Within N12-SX, monoclinic Si5Ge (P21) (remark: doubtful: it includes the strain energy of another functional's geometry) is found to have an alloy formation energy referenced to the P43212 phases of germanium and silicon of 18.29 meV atom⁻¹.